Calculated properties

Calculations on the etch step (*O)Si(OH)3 + H2O(g) + H2O(g) → *OH + H2O(g) + Si(OH)4(g) (H2O breaking the last Si-O back bond, with a second H2O as the proton's relay; once the site has reacted with 1 H2O) on (0001)-oriented α-quartz (SiO$_{2}$) with 9.7 × 10¹⁴ geminal surface hydroxyls per cm² (1.44 nm² cell) with HSE06-D3(BJ)//r2SCAN+rVV10 with a ωB97M-V cluster correction (remark: not checked against measurements; a better way to the gas may need less) yield a desorption energy of both gaseous products of 2.17 eV.

Calculations on the etch step (*N)2SiF2 + FNO(g) → (*N)SiF3 + *N(NO) (FNO breaking the Si-N back bond; once the site has reacted with 1 HF; the site also has a dative bond to *NH2) on β-Si3N4(0001) with 6.0 NH2 and 6.0 NH per nm² (1.50 nm² cell) with RPBE//r2SCAN+rVV10 (remark: r2SCAN+rVV10 missed its lab check on barriers; a lower path may exist) yield an activation barrier (from the adsorbed state) of 1.31 eV, a transition-state energy (relative to the separated reactants) of 1.28 eV, a reverse barrier of 0.55 eV and an overall barrier (largest rise from any state to a later one) of 1.31 eV.

With HSE06 on r2SCAN geometries, we obtain for an O atom (bonded to 1 In, 2 Ga and 1 Zn; 3.50 Å from the defect) at interstitial H (charge +1; as a hydroxyl; nearest metals Zn at 2.2 Å, Zn at 2.4 Å, Zn at 2.7 Å, In at 2.7 Å and In at 2.9 Å) in glassy InGaZnO$_{4}$ (remark: such values missed their lab check; a learned potential made the glass; the sign means little, as η is near 1) a quadrupole coupling C_Q of ¹⁷O of -3.73 MHz.

With r²SCAN, we obtain for an O atom (bonded to 1 In, 1 Ga and 2 Zn; 3.90 Å from the defect) at interstitial H (charge +1; as a hydroxyl; nearest metals Zn at 2.4 Å, Zn at 2.6 Å, Zn at 2.9 Å, In at 2.9 Å and In at 3.4 Å) in amorphous In-Ga-Zn-O (In:Ga:Zn = 1:1:2) (remark: such values missed their lab check; a learned potential made the glass) a quadrupole coupling C_Q of ¹⁷O of 2.73 MHz and a field-gradient asymmetry η of 0.44.

Calculations on the gas-phase ion-pair formation e⁻ + Ta(O)H(OiPr)2 → TaO(OiPr)2⁺ + H⁻ + e⁻ with PBE0-D3(BJ)//ωB97X-D3(BJ) (remark: not checked against measurements) yield a thermochemical threshold energy at 0 K of 9.74 eV.

Calculations on an isolated neutral Ca–Hf atom pair (lowest electronic state found, relative to the separate atoms) with scalar-relativistic Hartree-Fock (remark: not checked against measurements; lacks spin-orbit coupling, which matters here) yield an interaction energy (1.6 Å apart) of 16.44 eV, an interaction energy (1.8 Å apart) of 8.683 eV, an interaction energy (2 Å apart) of 4.981 eV, an interaction energy (2.2 Å apart) of 2.937 eV, an interaction energy (2.4 Å apart) of 1.627 eV and an interaction energy (2.6 Å apart) of 0.800 eV.

With r2SCAN + T-matrix and Boltzmann transport, we obtain for Zn on Al's site in wurtzite AlN (P63mc) (charge -1, no free-carrier scattering, averaged over directions) (remark: this method missed its lab check on dopants that give free carriers; the defect's scattering is probably a little low) a threshold defect concentration (lowering the lattice thermal conductivity at 300 K by 10%) of 5e+18 cm⁻³ and a threshold defect concentration (lowering the lattice thermal conductivity at 300 K by 50%) of 9e+19 cm⁻³.

With r2SCAN molecular dynamics, we obtain for the recoil ejection of F from the surface of Cl-terminated Si(100)-(2×1) (initially one Cl per dimer atom) with 0.8 Cl atoms per nm² replaced by F (kick along the outward normal to the F atom, which has 1 F-Si bond to the surface and lies 0.44 Å below the highest atom, 1.18 nm² cell at 0 K, one trajectory after a recoil of 6.88 eV) a gain in potential energy (at 6.75 fs) of 1.64 eV, a gain in potential energy (at 14.91 fs) of 3.34 eV, a gain in potential energy (at 25.34 fs) of 4.57 eV, a gain in potential energy (at 36.36 fs) of 5.31 eV and a gain in potential energy (at 52.53 fs) of 5.77 eV.

Calculations on the gas-phase electron-impact dissociative ionization GeClI + e⁻ → I⁺ + GeCl + 2e⁻ with PBE0-D3(BJ)//ωB97X-D3(BJ) (remark: not checked against measurements) yield a thermochemical threshold energy at 0 K of 13.19 eV.

With r2SCAN+rVV10, we obtain for (In, Ta) co-doped SrTiO$_{3}$ perovskite (1 In and 1 Ta on Ti sites per 4 f.u.) (lowest arrangement found, stress-free, space group P1) (remark: not checked against measurements) a mean bond length of Ta of 1.976 Å, a shortest bond of Ta of 1.952 Å, an effective coordination number of Ta of 6, a largest displacement of Ta from its ideal site of 0.03 Å and a largest displacement of O from its ideal site of 0.50 Å.

Calculations on Sc(OH)(g) dissociating to Sc(g) and OH(g) with PBE0-D3(BJ)//ωB97X-D3(BJ) (remark: not checked against measurements) yield a bond dissociation energy at 0 K of 4.87 eV.

With RPBE//r2SCAN+rVV10, we obtain for the etch reaction Co(s) + 2 Hacac(g) → Co(acac)2(g) + H2(g) of bulk Co (P63/mmc) (remark: only r2SCAN+rVV10 has a lab check's verdict; another spin state is close in energy) an overall reaction energy per atom removed of 0.84 eV.